Computed values

## Si30C10O55H30 model of organosilicate glass (SiCOH) with a methyl-to-silicon ratio of 1:3, reaction Si-O + HF → Si-F + H-O of one molecule with one Si-O bond, attack at the Si of one SiO4 unit, 1.6 Å bond taken as typical, leaving O shared by 2 Si with a bridging angle of 164°
r2SCAN+rVV10 results
remark: barely checked against measurements; the glass is a bond-switching model; probably about 0.2 eV too low, to judge by coupled cluster on molecules; the highest of 2 saddles; a higher saddle may lie on the way
energy of the transition state with respect to the separated reactants (free molecule and glass): 0.91 eV
barrier height from the molecule's lowest-energy configuration adjacent to the bond: 1.40 eV

## amorphous-phase ZrO2, reaction Zr-O + H2 → Zr-H + H-O of one molecule with one Zr-O bond, min. found across such bonds
PBE0-D3(BJ) on r2SCAN+rVV10 geometries results
remark: barely checked against measurements; a learned potential made the glass; probably about 0.2 eV too low, to judge by coupled cluster on molecules; the search is unsure in glasses with a metal; the attacked bond doesn't fully break; a higher saddle may lie on the way
energy of the transition state with respect to the separated reactants (free molecule and glass): 0.85 eV

## bare Ru(0001), reaction RuO4 → RuO3* + O* at a full inhibitor layer of acetylacetone (enol) (bound by Hacac → C5H7O2* + ½ H2; 2.5 per nm²), 1.57 nm² cell
optB88-vdW//r2SCAN+rVV10 results
remark: not checked against measurements; the inhibitors move aside, over an unknown barrier
apparent activation energy relative to the separated reactants: -3.14 eV
shift of the transition-state energy by the inhibitor, inhibited less uninhibited surface, each at its best site: 1.42 eV
ΔE_r for forming the adsorbed products from the non-interacting reactants: -4.14 eV

## amorphous HfO2 with 6.7 OH/nm², reaction O-H* + Hf(NMe2)4 → O-Hf(NMe2)3* + HNMe2 (Hf(NMe2)4 = tetrakis(dimethylamido)hafnium) at a full inhibitor layer of 2,2,6,6-tetramethyl-3,5-heptanedione (enol) (bound by Hthd + OH* → C11H19O2* + H2O; 1.7 per nm²), supercell area of 1.19 nm²
rev-vdW-DF2//r2SCAN+rVV10 results
remark: not checked against measurements; a surface atom is drawn up, over an unknown barrier; an unconfirmed saddle; one patch of a glass that a learned potential made
apparent activation energy relative to the separated reactants: 1.42 eV
activation barrier relative to the adsorbed state: 1.99 eV
shift of the transition-state energy by the inhibitor, inhibited less uninhibited surface, each at its best site: 3.09 eV